DFT results

Li-Si co-doped wurtzite AlN with 4.17% Li and 8.33% Si on the cation sites, stress-free, one quasi-random Al42Si4Li2N48 cell
functional: r2SCAN
ε11^S (static, ⊥ c): 7.92
static k value along c at fixed strain: 9.36

ZnO (wurtzite), Mg content 8.33% of cation sites, stress-free, one quasi-random Zn44Mg4O48 cell, single domain
functional: HSE06
remark: the same calculation in r2SCAN+rVV10 missed its lab check
piezoelectric charge coefficient (d33): 10.4 pm/V
piezoelectric charge coefficient (d31): -5.0 pm/V
piezoelectric charge coefficient (d15): -9.9 pm/V
thin-film piezoelectric coefficient d33,f along c, substrate-clamped: 5.58 pm/V